First-principles data

Al on the Cd site (site 3 of 6) in Cd6 S1 Te6 Zn1 (space group P1, no. 1) (1 in 12) was studied in LDA (remark: doubtful: it includes the strain energy of another functional's geometry), where its substitution energy equals 0.63 eV.
A (010) slab of As1 Ni3 S1 (about 13 Å thick (on the ordered crystal's own axes), with O for the outermost S) was studied in PBEsol, where its work function equals 4.94 eV.
Within PBEsol+DMFT, Ge1 Mo1 Si1 (space group I4mm, no. 107) is found to have a largest lasting moment of a d shell in the paramagnet of 0.058 μB, a largest instantaneous moment of a d shell of 1.686 μB and a mass enhancement of the quasiparticles of 1.059.
Within PBEsol, Zn on the Mo site in A15 Mo3Ge (space group Pm-3n, no. 223) (1 in 24) is found to have a density of states within about 0.4 eV of the Fermi level of 0.521 states/eV per atom.
Cr1 Pd6 V1 (space group P4/mmm, no. 123) was studied in PBEsol, where its density of states within about 0.4 eV of the Fermi level equals 1.026 states/eV per atom, its spin polarisation near the Fermi level equals 54.25 % and its largest spin moment on one atom equals 3.114 μB.
Within TASK, Nb2 S6 Se4 Sn3 (space group Cm, no. 8) (remark: doubtful: the gap is so narrow that the bands may be inverted) is found to have an electron effective mass of 0.54 m_e.
Al on the As site (site 1 of 3) in As4 Au1 Cu3 Sr2 (space group P-4m2, no. 115) (1 in 16) was studied in AM05, where its density of states within about 0.4 eV of the Fermi level equals 0.327 states/eV per atom.
Within r2SCAN, Au2 Cu5 Pd4 (space group C2/m, no. 12) is found to have a volume of 13.9 Å³/atom.
Within MS-B86bl, the (110) Ag1 Cl6 Rb2 Rh1 surface (space group Fm-3m, no. 225) (7.0 Å film) is found to have an electron affinity of 4.89 eV.
Within r2SCAN+rVV10, a neutral Ru-on-Li antisite in LiCa2RuO6 (space group P21/c) (40-atom cell, from the pure elements) is found to have a formation energy of -1.79 eV.
P on the O site (next to 2 Pb) in potassium metaplumbate (space group Cmc21, no. 36) (1 in 18) was studied in PBEsol, where its net spin moment of the cell equals 1 μB and its largest spin moment on one atom equals 0.449 μB.
Within PBEsol, the (100) Ruddlesden–Popper NaPrTiO4 surface (7.4 Å film) is found to have a density of states within about 0.2 eV of the Fermi level of 0.874 states/eV per atom, a spin polarisation near the Fermi level of 99.91 % and a largest spin moment on one atom of 1.794 μB.
A neutral Si monovacancy in Mo1 Ni2 Si2 (space group P4/mbm, no. 127) (30-atom cell) was studied in r2SCAN+rVV10, where its density of states within about 0.4 eV of the Fermi level equals 0.526 states/eV per atom.
Within r2SCAN, As1 Ba1 Rh2 Sn1 (space group I4mm, no. 107) is found to have a density of states within about 0.4 eV of the Fermi level of 0.469 states/eV per atom.
Vanadium on the Hf site (site 1 of 2) in C5 Hf4 Zr2 (space group R-3m, no. 166) (1 in 12) was studied in r2SCAN, where its substitution energy equals -0.10 eV.
Cl6 K1 Tc1 (space group R-3m, no. 166) was studied in LDA, where its density of states within about 0.4 eV of the Fermi level equals 0.886 states/eV per atom.
Within HSE06, a (101) slab of Au1 Pt4 (about 10 Å thick ({531} on the underlying cubic axes), with Ni for the outermost Pt) is found to have a density of states within about 0.2 eV of the Fermi level of 0.413 states/eV per atom, a spin polarisation near the Fermi level of -21.31 % and a largest spin moment on one atom of 1.485 μB.
Within r2SCAN, Ge1 S1 Y1 (space group P4/nmm, no. 129) is found to have a lattice constant a of 3.771 Å, a lattice constant c of 8.830 Å, a density of 5.121 g/cm³, a mean distance to the nearest neighbour of 2.729 Å and a shortest distance between two atoms of 2.666 Å.
Within PET-MAD-S 1.6 (machine-learned potential), Ag7 Al3 (space group P-1, no. 2) (remark: without LO-TO splitting) is found to have a highest zone-center phonon of 233 cm-1.
An isolated sheet of S3 Sb4 Te3 (space group P2/m, no. 10) (3 layers) was studied in TPSS (remark: doubtful: the cells may differ in a second way, such as a distortion that only some of them made, so their differences needn't come from the stated change), where its electron affinity equals 4.83 eV.
Ir on the W site in Al5 W1 (space group P6322, no. 182) (1 in 8) was studied in PET-OMAD-S (machine-learned potential), where its substitution energy equals -0.73 eV.
Within PBEsol, Y on the Hf site in Ge1 Hf2 (space group I4/mcm, no. 140) (1 in 16) is found to have a density of states within about 0.4 eV of the Fermi level of 0.518 states/eV per atom.
the (101) Cr1 Ir1 surface (space group P4/mmm, no. 123) (8.6 Å film) was studied in vdW-DF (remark: doubtful: it includes the strain energy of another functional's geometry), where its surface energy equals 2.37 J/m2.
Au on the Hg site (site 4 of 4) in Hg4 Se3 Te3 Zn2 (space group Pm, no. 6) (1 in 8) was studied in PBEsol (remark: doubtful), where its net spin moment of the cell equals 0.476 μB and its largest spin moment on one atom equals 0.072 μB.